Calculations on Sn_2/Ge(100)-p(2×2), clean, asymmetric dimers (lowest-energy structure found, unreacted with the surface) with r2SCAN+rVV10 (remark: this method missed its lab check) yield a per-atom dissociation energy of the supported cluster into isolated adatoms of 0.34 eV, a ΔE for detaching one adatom to infinite separation on the surface of 0.68 eV and a binding energy per atom relative to free atoms (positive = bound) of 3.53 eV.

Calculations on one impact of a neutral 5 eV Cl atom on amorphous SiO2 with 1.4 free OH per nm² (incident along the normal, aimed at a point 0.1 Å from the highest Si atom, on a line that passes 1.28 Å from O at the top and 1.96 Å from H 0.1 Å above the top, slab at 0 K) with r2SCAN molecular dynamics (remark: not checked against measurements; the total energy wasn't well conserved; one trajectory, not a mean; a learned potential made the glass) yield a final kinetic energy of the scattered Cl atom of 0.13 eV and an E_out/Ein for reflected Cl of 2.7 %.

Calculations on the reaction La* + 3 F* + 3 CF3COOH(g) → La vacancy + La(CF3COO)3(g) + 3 HF(g) at a top La atom (originally bonded to 9 F) on LaF₃(0001) surface (surface area of 1.33 nm² per cell) with r2SCAN+rVV10 (remark: this method missed its lab check on which materials etch) yield an overall reaction energy per atom removed of 5.94 eV.

With LAK on r2SCAN geometries, we obtain for a Zn atom (bonded to 4 O; 2.14 Å from the defect) at an O vacancy (charge +2; the missing O was bonded to 1 In, 1 Ga and 2 Zn; nearest metals Ga at 2.0 Å, Zn at 2.1 Å, Zn at 2.5 Å, In at 2.7 Å and Ga at 3.5 Å) in amorphous oxide with a metal composition of In:Ga:Zn = 1:3:2 (remark: such values missed their lab check; a learned potential made the glass; includes a lasting rearrangement of the glass) a nuclear quadrupole coupling constant C_Q of ⁶⁷Zn of 30.2 MHz.